Calculated properties

Q: What does hybrid DFT (HSE06) give for cubic KNbO3 (uniaxial strain ε = +3% along [001]) (remark: doubtful: two programs disagree under PBEsol)?
A: The extinction coefficient at 193 nm is 1.429.

Task: estimate the DFT (r2SCAN) result for Ba2GeO4 (space group I4/mmm) (remark: doubtful: two programs disagree under PBEsol).
Answer: extinction coefficient at 193 nm 0.501

Task: estimate the DFT-PBEsol result for BaHfSe3 (space group Amm2).
Answer: extinction coefficient at 193 nm 1.999

Q: What does MS-B86bl give for PbRhO3 (space group P6_3/mmc) (fixed BaRhO3 cell) (remark: doubtful)?
A: The extinction coefficient at 193 nm is 1.908.

Task: estimate the hybrid DFT (HSE06) result for Hf2ZrSiO8 (space group P-42m) (remark: doubtful: two programs disagree under PBEsol).
Answer: extinction coefficient at 193 nm 0.060

Task: estimate the DFT-PBEsol result for SrGa2PtO6 (space group R-3).
Answer: extinction coefficient at 193 nm 1.346

Q: What does DFT (r2SCAN) give for Ga4Al4P5As3 (space group Pmm2) (at 8 GPa) (remark: doubtful)?
A: The extinction coefficient at 193 nm is 3.006.

Task: estimate the DFT-PBEsol result for SrCa2Te3 (space group P-3m1).
Answer: extinction coefficient at 193 nm 2.417

Task: estimate the DFT-PBEsol result for ZrRuFeGe (space group F-43m).
Answer: extinction coefficient at 193 nm 2.349

Task: estimate the DFT-PBEsol result for RbAlS2 (space group C2/c).
Answer: extinction coefficient at 193 nm 1.580

Q: What does DFT (r2SCAN) give for NbCo2Pb (space group Fm-3m) (remark: doubtful: two programs disagree under PBEsol)?
A: The extinction coefficient at 193 nm is 2.364.

Q: What does rev-vdW-DF2 give for Sr2SeI2 (space group P-3m1)?
A: The extinction coefficient at 193 nm is 1.502.

Q: What does DFT-PBEsol give for Pb3In2O6 (space group I4/mmm)?
A: The extinction coefficient at 193 nm is 1.970.

Task: estimate the DFT-PBEsol result for Hf3Mn2Ag (space group P4/mmm) (remark: doubtful: two programs disagree under PBEsol).
Answer: extinction coefficient at 193 nm 2.421

Task: estimate the DFT-PBEsol result for MgLi2SiS4 (space group I-42m).
Answer: extinction coefficient at 193 nm 1.252

Task: estimate the G0W0+BSE result for Xe (space group Im-3m).
Answer: extinction coefficient at 193 nm 0.000

Task: estimate the G0W0+BSE result for Ruddlesden–Popper K3Cd2F7.
Answer: extinction coefficient at 193 nm 0.000

Q: What does DFT-PBEsol give for HfTiFe3P2 (space group R3m)?
A: The extinction coefficient at 193 nm is 2.404.

Q: What does DFT-PBEsol give for fcc Au (+1.5% isotropic strain within the (111) plane)?
A: The extinction coefficient at 193 nm is 1.467.

Q: What does DFT (r2SCAN) give for CaNbVO6 (space group P-1) (ordered, space group P-1, 33% unlike pairs) (remark: doubtful: two programs disagree under PBEsol)?
A: The extinction coefficient at 193 nm is 1.138.

Q: What does DFT-PBEsol give for InAlB2N4 (space group P3m1)?
A: The extinction coefficient at 193 nm is 0.806.

Task: estimate the BEEF-vdW result for Cd2GeO4 (space group I4/mmm).
Answer: extinction coefficient at 193 nm 0.965

Task: estimate the hybrid DFT (HSE06) result for ScB3N4 (space group Amm2) (Imm2 order) (remark: doubtful: a label or description may not fit the structure that was computed).
Answer: extinction coefficient at 193 nm 0.938

Task: estimate the rVV10 result for C6H12N2S4 (space group P-1).
Answer: extinction coefficient at 193 nm 0.647

Task: estimate the DFT-PBEsol result for BaRhO3 (space group P6_3/mmc) (remark: doubtful: two programs disagree under PBEsol).
Answer: extinction coefficient at 193 nm 1.138

Task: estimate the hybrid DFT (HSE06) result for InAl4As4Sb (space group I-4m2) (at 8 GPa) (remark: doubtful).
Answer: extinction coefficient at 193 nm 2.875

Task: estimate the PBEsol+D3(BJ) result for Al2SeSCl2 (space group Pm).
Answer: extinction coefficient at 193 nm 1.563

Q: What does DFT (r2SCAN) give for BiAlF6 (space group R-3) (remark: doubtful: two programs disagree under PBEsol)?
A: The extinction coefficient at 193 nm is 0.259.